Simulation summary

crystal; space group; case; functional; remark; surface energy [J/m2]
orthorhombic Al4AsGaSb4(100) surface; Imm2; 8.6 Å thick film; vdW-DF3-opt2; doubtful: it includes the strain energy of another functional's geometry; 0.7